Calculated properties

formula	system	method	remark	result
α-cristobalite SiO2(101) with 4.9 single silanols per nm²	reaction O-H* + SiMe(OMe)3 → O-SiMe(OMe)2* + MeOH (first ligand exchange), 1.63 nm² cell	HSE06-D3(BJ)//r2SCAN+rVV10	not checked against measurements	precursor-state adsorption energy before reaction (negative = bound) -1.11 eV; ΔE_rxn from the separated reactants to the separated products -0.82 eV; reaction energy at the most stable site found, from separated reactants to separated products -0.93 eV; energy of reaction from isolated reactants to adsorbed products, before any product desorbs -1.16 eV; ΔE_des of the gaseous product 0.34 eV
H-terminated Si(110)	reaction AsH3(g) + H* → AsH2* + H2(g) (exchange with a surface group; the two bonds swap partners) at a surface Si atom, 1.25 nm² cell	HSE06-D3(BJ)//r2SCAN+rVV10	not checked against measurements	precursor-state adsorption energy before reaction (negative = bound) -0.22 eV; ΔE_rxn from the separated reactants to the separated products -0.49 eV; energy of reaction from isolated reactants to adsorbed products, before any product desorbs -0.55 eV; ΔE_des of the gaseous product 0.06 eV